Computed values

At the PBEsol against the same mixture relaxed again level, Os5Re2MoC2 (P-6m2) (compare: mixture) shows an energy in PBEsol above the mixture of its competing phases of 52 meV per atom.
At the PBEsol against the same mixture relaxed again level, AlSi4C4N (P3m1) (compare: mixture) shows an energy in PBEsol above the mixture of its competing phases of 23 meV per atom.
At the PBEsol against the same mixture relaxed again level, CoNbB (P-62m) (compare: mixture) shows an energy in PBEsol above the mixture of its competing phases of -46 meV per atom.
According to PBEsol against the same mixture relaxed again, Ba3TeS2 (Pnma) (compare: mixture) has an energy in PBEsol above the mixture of its competing phases of 36 meV per atom.
According to PBEsol against the same mixture relaxed again, Zr2HfSe4 (Pnnm) (compare: mixture) has an energy in PBEsol above the mixture of its competing phases of 42 meV per atom.
According to PBEsol against the same mixture, ThNiBa2O6 (Fm-3m) (compare: mixture) has an energy in PBEsol above the mixture of its competing phases of 55 meV per atom.
At the PBEsol against the same mixture relaxed again level, InMnHf2 (P4/mmm) (compare: mixture) shows an energy in PBEsol above the mixture of its competing phases of 25 meV per atom.
According to PBEsol against the same mixture relaxed again, YScFe2CoIr (Cm) (compare: mixture) has an energy in PBEsol above the mixture of its competing phases of -15 meV per atom.
According to PBEsol against the same mixture relaxed again, CdSrFr4Po4 (I222) (compare: mixture) has an energy in PBEsol above the mixture of its competing phases of 43 meV per atom.
According to PBEsol against the same mixture relaxed again, CdCu3As4 (I-42m) (compare: mixture) has an energy in PBEsol above the mixture of its competing phases of 290 meV per atom.
At the PBEsol against the same mixture level, Co2PrAs2 (I4/mmm) (compare: mixture) shows an energy in PBEsol above the mixture of its competing phases of -54 meV per atom.
According to PBEsol against the same mixture relaxed again, Pd5Ni2Ca9Li2N4 (Pmm2) (compare: mixture) has an energy in PBEsol above the mixture of its competing phases of 75 meV per atom.
At the PBEsol against the same mixture relaxed again level, Th2TcCo3 (C2/m) (compare: mixture) shows an energy in PBEsol above the mixture of its competing phases of 46 meV per atom.
At the PBEsol against the same mixture relaxed again level, CoNbY (P4/nmm) (compare: mixture) shows an energy in PBEsol above the mixture of its competing phases of 6 meV per atom.
According to PBEsol against the same mixture relaxed again, ThGaSi (I41md) (compare: mixture) has an energy in PBEsol above the mixture of its competing phases of 34 meV per atom.
At the PBEsol against the same mixture relaxed again level, Cr2CoGa (P-3m1) (compare: mixture) shows an energy in PBEsol above the mixture of its competing phases of 78 meV per atom.
At the PBEsol against the same mixture relaxed again level, NaAl(CO3)2 (R-3) (compare: mixture) shows an energy in PBEsol above the mixture of its competing phases of -80 meV per atom.